Simulation summary

| Compound | Symmetry | Method | Enthalpy of formation [eV per atom] |
|---|---|---|---|
| In6PSb5 | C2/m | MACE-MPA-0 (machine-learned potential) | 0.0 |
| Pb5STeSe3 | Imm2, orthorhombic | r²SCAN | -0.6 |